According to DFT-PBE, the (110) surface of HfZrN2 (P4/mmm) (6.9 Å film) has a mean distance to the closest neighbouring atom of 2.219 Å, a slab thickness between the outermost nuclei of 4.803 Å and a smallest interatomic separation of 2.139 Å.
According to DFT-PBE, the (100) surface of Mg3ZnO4 (I4/mmm) (6.4 Å film) has a mean distance to the closest neighbouring atom of 2.114 Å, a slab thickness between the outermost nuclei of 4.379 Å and a smallest interatomic separation of 2.093 Å.
At the DFT (r2SCAN) level, the LuScAlN3(010) surface (Imm2, orthorhombic) (9.0 Å film) shows a mean distance to the closest neighbouring atom of 2.128 Å, a slab thickness between the outermost nuclei of 6.981 Å and a smallest interatomic separation of 2.033 Å.
According to DFT-PBEsol, the (010) surface of TiAs2 (Pnnm) (3.3 Å film) has a mean distance to the closest neighbouring atom of 2.445 Å, a slab thickness between the outermost nuclei of 2.484 Å and a smallest interatomic separation of 2.337 Å.
At the DFT (LDA) level, the WNb(100) surface (Cmmm, orthorhombic) (9.6 Å film) shows a mean distance to the closest neighbouring atom of 2.678 Å, a slab thickness between the outermost nuclei of 7.924 Å and a smallest interatomic separation of 2.611 Å.
According to DFT-PBEsol, the Cu3Al(010) surface (P21/m, monoclinic) (4.0 Å film) has a mean distance to the closest neighbouring atom of 2.459 Å, a slab thickness between the outermost nuclei of 2.887 Å and a smallest interatomic separation of 2.449 Å.
According to DFT-PBE, the (11-20) surface of Ti2C (R-3m) (6.2 Å film) has a mean distance to the closest neighbouring atom of 2.051 Å, a slab thickness between the outermost nuclei of 4.591 Å and a smallest interatomic separation of 2.008 Å.
According to DFT-PBE, the ordered Sn0.2Ge0.8S0.2Te0.8(010) surface (Cm, monoclinic) (6.3 Å film) has a mean distance to the closest neighbouring atom of 2.649 Å, a slab thickness between the outermost nuclei of 4.373 Å and a smallest interatomic separation of 2.232 Å.
At the DFT-PBE level, the (110) surface of BaSrF2Cl2 (Imma) (8.6 Å film) shows a mean distance to the closest neighbouring atom of 2.658 Å, a slab thickness between the outermost nuclei of 6.641 Å and a smallest interatomic separation of 2.398 Å.
At the PBE+D3(BJ) level, an atomically thin sheet of Hf2TaS2Se4 (Cm, monoclinic) (2 layers) shows a mean distance to the closest neighbouring atom of 2.570 Å, a geometric thickness (center to center of the outermost atoms) of 9.343 Å and an average spacing between neighboring layers of 6.046 Å.
At the DFT-PBE level, an atomically thin sheet of BiSbBr6 shows a mean distance to the closest neighbouring atom of 2.855 Å, a geometric thickness (center to center of the outermost atoms) of 3.334 Å, a lattice constant a of 7.295 Å and a mean Br–neighbor distance (2 nearest neighbors) of 2.876 Å.
According to DFT-PBE, the (100) surface of PtPdSi2 (Pmn21) (5.4 Å film) has a mean distance to the closest neighbouring atom of 2.401 Å, a slab thickness between the outermost nuclei of 3.391 Å and a smallest interatomic separation of 2.384 Å.
According to DFT (r2SCAN), the Cs2PdI6(100) surface (I4/mmm, tetragonal) (17.7 Å film) has a mean distance to the closest neighbouring atom of 2.980 Å, a slab thickness between the outermost nuclei of 17.32 Å and a smallest interatomic separation of 2.650 Å.
According to PBE+D3(BJ), a sheet of Bi3Se4 (R-3m) (2 layers) has a mean distance to the closest neighbouring atom of 2.904 Å, a geometric thickness (center to center of the outermost atoms) of 22.48 Å and an average spacing between neighboring layers of 12.47 Å.
According to DFT-PBE, a (100)-oriented film of IrO2 (about 9 Å thick, with Se for the outermost O) has a mean distance to the closest neighbouring atom of 2.033 Å, a geometric thickness (center to center of the outermost atoms) of 9.961 Å and a nearest-neighbour distance from a substitution site to the rest of the slab of 2.311 Å.
According to DFT (r2SCAN), the InGaS2Te(010) surface (Imm2, orthorhombic) (11.2 Å film) (remark: doubtful: the cell's symmetry or starting geometry may have kept it from a lower structure) has a mean distance to the closest neighbouring atom of 2.410 Å, a slab thickness between the outermost nuclei of 11.29 Å and a smallest interatomic separation of 2.242 Å.
At the DFT-PBE level, a (11-20)-oriented film of Bi (about 12 Å thick, with In for the outermost Bi) shows a mean distance to the closest neighbouring atom of 3.087 Å, a geometric thickness (center to center of the outermost atoms) of 8.582 Å and a nearest-neighbour distance from a substitution site to the rest of the slab of 3.088 Å.
At the DFT-PBEsol level, the ordered Ge0.5Si0.5O2(010) surface (P21/c, monoclinic) (8.6 Å film) shows a mean distance to the closest neighbouring atom of 1.768 Å, a slab thickness between the outermost nuclei of 8.375 Å and a smallest interatomic separation of 1.710 Å.
At the PBE+D3(BJ) level, an atomically thin sheet of InTe (P63/mmc, hexagonal) (3 layers) shows a mean distance to the closest neighbouring atom of 2.824 Å, a geometric thickness (center to center of the outermost atoms) of 23.13 Å and an average spacing between neighboring layers of 8.767 Å.
According to DFT-PBE, the ordered Ta0.5Nb0.5N(100) surface (Imm2, orthorhombic) (5.9 Å film) has a mean distance to the closest neighbouring atom of 2.115 Å, a slab thickness between the outermost nuclei of 4.266 Å and a smallest interatomic separation of 2.050 Å.
According to rev-vdW-DF2, an atomically thin sheet of AsN (Cmc21, orthorhombic) (1 layer) has a mean distance to the closest neighbouring atom of 1.907 Å, a geometric thickness (center to center of the outermost atoms) of 2.173 Å, a lattice constant a of 2.972 Å and a b-axis lattice constant of 3.980 Å.
According to DFT-PBE, the TaVO4(010) surface (Cmmm, orthorhombic) (10.1 Å film) has a mean distance to the closest neighbouring atom of 1.968 Å, a slab thickness between the outermost nuclei of 9.310 Å and a smallest interatomic separation of 1.914 Å.
At the DFT-PBE level, the GaAlNAs(11-20) surface (P3m1, trigonal) (7.2 Å film) shows a mean distance to the closest neighbouring atom of 2.014 Å, a slab thickness between the outermost nuclei of 6.684 Å and a smallest interatomic separation of 1.815 Å.
At the DFT-PBE level, the Zn3SSe2(11-20) surface (P3m1, trigonal) (6.0 Å film) shows a mean distance to the closest neighbouring atom of 2.367 Å, a slab thickness between the outermost nuclei of 4.386 Å and a smallest interatomic separation of 2.280 Å.